First-principles data

crystal  system  observed  functional  work function [eV]
ε-FeSi-type nickel monosilicide  (001) surface plane, t_film = 6.7 Å  NiSi (Pnma): work function = 4.82 eV  DFT-PBE  4.60